DFT results

formula, system, functional, result
monoclinic gallium(III) oxide, "hafnium–magnesium complex (HfGa–MgGa), charge +1, spin 1/2, on the Ga site with 6 O at a mean 2.00 Å and the Ga site with 6 O at a mean 2.00 Å, about C1 symmetry, nucleus: Ga with 4 O at 1.81 to 1.92 Å, 1.92 Å from the atom with the most spin", hybrid DFT (HSE06), ⁶⁹Ga quadrupolar coupling constant C_Q 34.2 MHz; asymmetry parameter η 0.24; integrated spin magnetization in the atom's Voronoi volume -0.005 electrons; s-orbital spin population in the atom's PAW sphere -0.004 electrons; PAW-sphere p spin population of the atom -0.010 electrons; integrated d spin density inside the atomic PAW sphere 0.005 electrons
alpha-gallium nitride, "iron–phosphorus complex (FeGa–PN), charge -1, spin 2, about Cs symmetry, nucleus: Ga with 4 N at 1.90 to 1.96 Å, 3.27 Å from the atom with the most spin, mean of 2 alike", r²SCAN on HSE06 geometries, ⁶⁹Ga quadrupolar coupling constant C_Q -15.5 MHz; integrated spin magnetization in the atom's Voronoi volume 0.006 electrons